Calculated properties

| Formula | Space group | Theory | Result |
|---|---|---|---|
| orthorhombic CoFe₂Sn(001) surface | Cmcm | DFT (r2SCAN) | surface energy 1.4 J/m² |
| rhombohedral Li₆MgTe₄ | R-3m | r2SCAN+rVV10 | shear modulus 19 GPa; Young's modulus 48 GPa |
| orthorhombic Cs₂GeMg(310) surface | Cmcm | DFT (r2SCAN) | surface energy 0.3 J/m² |
| rhombohedral K₃La₄Se₈Tl | R-3m | r2SCAN+rVV10 | binding energy of a hydrogen-like acceptor 42.2 meV; orbital radius of a hydrogen-like acceptor 12.5 Å; binding energy of a hydrogen-like donor 83.0 meV; orbital radius of a hydrogen-like donor 6.7 Å; static permittivity that screens a point charge 13.9 |